Computed values

revPBE+D3 run on CsCl-type CsI (Pm-3m, cubic) finished: highest phonon at Γ with LO-TO splitting = 84.9 cm⁻¹, LO phonon at Γ = 84.9 cm⁻¹; vs expt.: zone-centre LO phonon 85 cm⁻¹ (CsCl type, infrared reflectivity oscillator fit)